We ran r²SCAN+D3(BJ) on a sheet of Ta2Mo3S5Se5 (Cm) (2 layers) and found that its mean nearest-neighbour distance is 2.466 Å, its thickness excluding van der Waals radii is 9.652 Å and its average spacing between adjacent layers is 6.239 Å. When a (10-11) thin film of AlP<sub>3</sub> (~10 Å thick, outermost Al replaced by In) is calculated with PBEsol, the mean nearest-neighbour distance is 2.275 Å, the thickness excluding van der Waals radii is 7.609 Å and the substituent–host NN distance in the slab is 2.501 Å. When the (001) surface of LuNbO4 (C2/m) (13.5 Å film) is calculated with HSE06, the mean nearest-neighbour distance is 1.940 Å, the geometric slab thickness excluding atomic radii is 13.27 Å and the smallest interatomic separation is 1.697 Å. We ran r²SCAN on the (110) surface of MgZrPdAg (F-43m) (13.9 Å film) and found that its mean nearest-neighbour distance is 2.705 Å, its geometric slab thickness excluding atomic radii is 12.83 Å and its smallest interatomic separation is 2.561 Å. When a (100) thin film of NiRu<sub>2</sub>Mo (t<sub>film</sub> ≈ 8 Å, surface ∥ parent {11-20}_hex, Pt replacing the outermost Ni) is calculated with PBEsol, the mean nearest-neighbour distance is 2.551 Å, the thickness excluding van der Waals radii is 6.917 Å and the substituent–host NN distance in the slab is 2.580 Å. When the (110) surface of tetragonal Zn<sub>5</sub>Ir<sub>4</sub> (I4/mmm) (22.5 Å slab) is calculated with r²SCAN, the mean nearest-neighbour distance is 2.606 Å, the geometric slab thickness excluding atomic radii is 21.28 Å and the smallest interatomic separation is 2.493 Å. When the (100) surface of tetragonal PdNb<sub>2</sub> (I4/mcm) (12.6 Å slab) is calculated with r²SCAN, the mean nearest-neighbour distance is 2.588 Å, the geometric slab thickness excluding atomic radii is 10.40 Å and the smallest interatomic separation is 2.472 Å. We ran r²SCAN on the (110) surface of monoclinic Nb<sub>2</sub>Y<sub>2</sub>C<sub>3</sub> (C2/m) (9.7 Å slab) and found that its mean nearest-neighbour distance is 2.178 Å, its geometric slab thickness excluding atomic radii is 8.864 Å and its smallest interatomic separation is 2.006 Å. When the (11-20) surface of rhombohedral TlDySe<sub>2</sub> (R-3m) (4.1 Å slab) is calculated with PBEsol, the mean nearest-neighbour distance is 2.796 Å, the geometric slab thickness excluding atomic radii is 2.090 Å and the smallest interatomic separation is 2.703 Å. We ran HSE06 on the (010) surface of monoclinic AlGa<sub>2</sub>P<sub>2</sub>Sb (Cm) (4.0 Å slab) and found that its mean nearest-neighbour distance is 2.346 Å, its geometric slab thickness excluding atomic radii is 3.136 Å and its smallest interatomic separation is 2.288 Å. When the (110) surface of monoclinic Ni<sub>5</sub>Pt<sub>4</sub> (C2/m) (6.7 Å slab) is calculated with r²SCAN, the mean nearest-neighbour distance is 2.496 Å, the geometric slab thickness excluding atomic radii is 5.589 Å and the smallest interatomic separation is 2.434 Å. We ran r²SCAN on the (100) surface of Zr4TaC4 (I4/m) (10.9 Å film) and found that its mean nearest-neighbour distance is 2.174 Å, its geometric slab thickness excluding atomic radii is 10.17 Å and its smallest interatomic separation is 2.022 Å. When a (101) thin film of Ag<sub>2</sub>AuMg<sub>3</sub> (t<sub>film</sub> ≈ 9 Å, surface ∥ parent {310}_cubic, outermost Ag → Cd) is calculated with PBEsol, the mean nearest-neighbour distance is 2.791 Å, the thickness excluding van der Waals radii is 8.685 Å and the substituent–host NN distance in the slab is 2.883 Å. When the (101) surface of tetragonal Rh<sub>5</sub>Ti<sub>4</sub>Sc (P4/mmm) (11.7 Å slab) is calculated with r²SCAN, the mean nearest-neighbour distance is 2.570 Å, the geometric slab thickness excluding atomic radii is 10.88 Å and the smallest interatomic separation is 2.459 Å. We ran HSE06 on the (010) surface of Sc2AlNbO7 (Cm) (13.3 Å film) and found that its mean nearest-neighbour distance is 1.842 Å, its geometric slab thickness excluding atomic radii is 12.32 Å and its smallest interatomic separation is 1.748 Å. When the (11-20) surface of rhombohedral AcCsSSe (R3m) (8.9 Å slab) is calculated with HSE06, the mean nearest-neighbour distance is 3.034 Å, the geometric slab thickness excluding atomic radii is 7.415 Å and the smallest interatomic separation is 2.801 Å.